Formula	Space group	Theory	Remark	Result
Ca3MnNiO6	#167	r2SCAN+U	-	shear modulus 80 GPa; E 199 GPa
Li6O16TiW	#12	r²SCAN	-	calculated bandgap 0.00 eV
AsMgNb7O32V7	#1	r2SCAN+U	-	V/N 10.6 A^3/atom
Cr3GaO6	#33	HSE06	-	net magnetic moment μ 0.00 μB/atom
Ge15PoSb32Zn16	#81	HSEsol	-	V/N 28.3 A^3/atom
Ge2PdPt	#11	r²SCAN	-	ΔEf -0.46 eV per atom
As4Ni3Rh3Sr	#187	LDA	-	ΔEf -0.57 eV per atom
BaC17Sc22	#2	r²SCAN	-	ΔEf -0.53 eV per atom
Hf3Zr2Nb3N8	Im-3m	r²SCAN	-	ΔEf -1.62 eV per atom
HgPtTe36Zn34	#25	r²SCAN	-	V/N 28.7 A^3/atom
C3Mo2W2	#194	r²SCAN	-	bulk modulus B0 343 GPa
N2ScY	#227	r²SCAN	-	bulk modulus B0 187 GPa
In2SnTe	#122	HSE06	-	calculated bandgap 0.34 eV
CsGaSe2-mC16	-	r2SCAN+rVV10	-	bulk modulus B0 17 GPa
Al2InN3	#36	the Wannier-Mott model (on r2SCAN's masses and permittivity)	by the Wannier-Mott model	calculated binding energy of the exciton associated with the optical gap 0.10 eV
wurtzite-stannite Cu2Se4SiZn	-	r²SCAN	-	shear modulus 31 GPa; E 82 GPa